Computed values

Crystal & Space group & Case & Method & Remark & Energy relative to the P2/m order [meV/atom] \\
\hline
Sn$_{2}$S$_{3}$Se & P2$_{1}$/m, #11 & - & LDA & doubtful: it includes the strain energy of another functional's geometry & -1.050 \\
Sc$_{2}$AlInN$_{4}$ & Cmmm, #65 & - & rev-vdW-DF2 & doubtful: it includes the strain energy of another functional's geometry & -11.71 \\
NbW2Mo & Pm & - & PBE & doubtful: it includes the strain energy of another functional's geometry & 0.637 \\
WMo$_{3}$ & C2/m, #12 & R$\bar{3}$m-type ordering & TPSS & doubtful: it includes the strain energy of another functional's geometry & 0.070 \\
ZrPtS$_{4}$ & P2/c, #13 & - & PET-OMAD-S+D3(BJ) (machine-learned potential) & - & -2.599 \\
ScInAl2N4 & Imma & Imma order with 46% unlike pairs & PBEsol & - & 1.268 \\
W$_{3}$Mo & P$\bar{1}$, #2 & - & EAM (force field) & - & 1.581 \\
Ge$_{3}$SiO$_{8}$ & Cc, #9 & - & MS2 & doubtful: it includes the strain energy of another functional's geometry & -2.829 \\
HfTi$_{2}$N$_{3}$ & P2$_{1}$/m, #11 & - & PBEsol & doubtful: it includes the strain energy of another functional's geometry & -7.748 \\